First-principles data

1. MgBe4CdTe6 [P3]: PET-OMat-S (machine-learned potential) transverse speed of sound in a polycrystal 2.146 km/s, elastic Debye temperature 238.7 K
2. C2Nb4SiSn [P-6m2, no. 187]: r2SCAN density of states within about 0.2 eV of the Fermi level 0.469 states/eV per atom
3. Cd3HgTe4 [R3m], +2.25% uniaxial strain along [1-100], other dimensions held: HSE06 calculated smallest direct gap 0.805 eV, energy relative to the unstrained cell 3.506 meV/atom, uniaxial stress, positive in tension 1.395 GPa [observed: Cd0.75Hg0.25Te (alloy, F-43m): optical gap 1.15 eV (film, electrodeposited as x = 0.72, annealed at 300 C with Hg loss, optical absorption)]
4. WRuIrCo [Pmmm]: SevenNet-0 (machine-learned potential) volume 14 Å³ per atom
5. Ag2LiRhH6 [Fm-3m]: PBEsol mean electronic relative permittivity 7.470, long-wavelength refractive index (mean over directions) 2.733, birefringence (extraordinary less ordinary index) 0.000
6. NbO4Y [Cmmm, no. 65]: SCAN+rVV10 mean electron effective mass 0.88 electron masses
7. Ni2O4Pb [Fd-3m, no. 227]: SevenNet-l3i5 (machine-learned potential) volume 12 Å³ per atom
8. L12 MnNi3, +1.6% biaxial strain in the (001) plane, other dimensions held: rSCAN net magnetic moment 1.4 μB per atom [observed: unstrained MnNi3 (Cu3Au type (L1_2), Pm-3m): saturation moment per atom 1.02 μB]